Simulation summary

Pd(100) with one top-layer Pd atom replaced by Zr by rev-vdW-DF2 → Zr height above the topmost atoms of the clean surface 0.00 Å, off-centre displacement of the zirconium atom 0.00 Å, distance between Zr and the closest Pd atom 2.72 Å, q_Bader(Zr) 1.59 e, largest host-lattice atomic displacement u_max 0.07 Å
Mo3Al in Pm-3n, Sc(Mo) by DFT-r2SCAN → Sc Bader charge 1.30 e, local magnetic moment on Sc 0 μ_B, relaxation volume 4.6 Å³, minimum Sc-Mo distance 2.52 Å, minimum Sc-Al distance 2.78 Å
MgO, C(O), net magnetization 1 μB (q = +3), 2 μB (q = +2), metastable geometry for q = +2 by DFT-r2SCAN (remark: it has rearranged away from the named sites; one charge is never the lowest (negative U); a lower electronic state was found; such values missed their lab check) → PL band width W(0 K) for electron capture by the +3 state 0.63 eV, PL FWHM (0 K, hole capture, initial charge +2) 0.64 eV
monoclinic ZrO2 in P21/c, Sr on Zr's site next to a vacancy of O, charge -1, spin 1/2, on the O site with 3 Zr at a mean 2.09 Å, about C1 symmetry, nucleus: O with 4 Zr at 2.17 to 2.30 Å, 2.18 Å from the atom with the most spin by r²SCAN on HSE06 geometries (remark: in a test radical the isotropic part was over 25% off the all-electron value) → isotropic part of the ¹⁷O hyperfine tensor -24.3 MHz, ¹⁷O anisotropic HFCC A_aniso (A∥ = A_iso + 2A_aniso) -2.22 MHz
gaseous MnBr(CO)5, name: bromopentacarbonylmanganese by G0W0@ωB97X-D3(BJ)//ωB97X-D3(BJ) (remark: not checked against measurements) → EB of occupied level 7 (numbered from the HOMO, degenerate levels grouped) 15.4 eV, EB of occupied level 8 (numbered from the HOMO, degenerate levels grouped) 16.5 eV, EB of occupied level 9 (numbered from the HOMO, degenerate levels grouped) 17.0 eV, EB of occupied level 10 (numbered from the HOMO, degenerate levels grouped) 17.6 eV, EB of occupied level 11 (numbered from the HOMO, degenerate levels grouped) 19.6 eV, EB of occupied level 12 (numbered from the HOMO, degenerate levels grouped) 20.3 eV
atomic H adsorbed on Si-terminated CoSi2(111) precovered with 1.8 PF3 per nm², 1.12 nm² cell by r²SCAN+rVV10//rev-vdW-DF2 (remark: the same calculation in rev-vdW-DF2 missed its lab check on clean surfaces) → E_form (ref. H2(g)) -0.46 eV, adsorption energy relative to that on the clean surface (positive = destabilized) 0.04 eV
AlN, Li(Al)-Ca(Al) associate, charge -2, spin 1/2, about Cs symmetry, nucleus: Al with 4 N at 1.88 to 1.91 Å, 3.21 Å from the atom with the most spin by PBEsol on HSE06 geometries (remark: the isotropic part lacks core polarization) → ²⁷Al isotropic hyperfine coupling constant 1.24 MHz, b(²⁷Al) = (A∥ − A_iso)/2 0.56 MHz
Cl-terminated Si0.5Ge0.5(100)-(2×1) (one Cl per dimer atom), one impact of a neutral 25 eV Ar atom, normal incidence at 0 K, aimed 0.1 Å off the highest Si, the path missing an Cl 1.9 Å above the top by 0.64 Å and a top-level Si by 0.10 Å, z measured downward from the host's highest atom, negative above it by r²SCAN molecular dynamics (remark: one trajectory, not a mean) → E_kin,slab(t = 1.2 fs) 0.00 eV, E_kin,slab(t = 7.1 fs) 0.00 eV, E_kin,slab(t = 13 fs) 0.01 eV, E_kin,slab(t = 19.3 fs) 0.55 eV, E_kin,slab(t = 25.6 fs) 5.86 eV, E_kin,slab(t = 29.6 fs) 11.44 eV
N vacancy near the heterointerface of Al0.5Ga0.5N grown pseudomorphically on GaN(0001), 6.1 Å from interface 1 into the Al0.5Ga0.5N facing the Ga-polar (0001) face of GaN, bonded to 2 Al plus 2 Ga by DFT-HSE06 (remark: one site in one model; this method missed its lab check) → mass-weighted distortion ΔQ (+3/+1) 7.3 amu^½ Å
breakdown of Hf(HBr)NBr2 already adsorbed on Hf/N-terminated HfN(100) into HfNBr2* and HBr* by harmonic transition-state theory on r²SCAN+rVV10//rev-vdW-DF2 (remark: the same calculation in rev-vdW-DF2 missed its lab check on barriers; freeing the products takes more than this barrier; a reactant or product has no intact minimum) → log10 kf(200 °C) in s⁻¹ 11.4, log10 kf(300 °C) in s⁻¹ 11.6, log10 kf(400 °C) in s⁻¹ 11.7
hydroxylated monoclinic HfO2(-111) with 2.3×10¹⁴ cm⁻² terminal and 2.3×10¹⁴ cm⁻² bridging OH groups, reaction O-H* + ZrCp(NMe2)3 → O-Zr(C5H5)(NMe2)2* + HNMe2 (first ligand exchange), 1.31 nm² supercell by HSE06-D3(BJ)//r²SCAN+rVV10 (remark: r2SCAN+rVV10 missed its lab check on barriers; no saddle was found; the barrier from the intact adsorbed state is unknown; the path ends above the lowest product, and the step's own rise may be far lower) → overall energy barrier including desorption (largest rise from any state to a later one) 0.80 eV
ferroelectric LiNbO3, Ag(Li) by r²SCAN with HSE06 band edges (remark: less sure for a partly filled d or f shell; a charge may not be stable; the host's gap is unsure) → E(+1/0) - E_VBM 1.98 eV, E_CBM - E(+1/0) 3.05 eV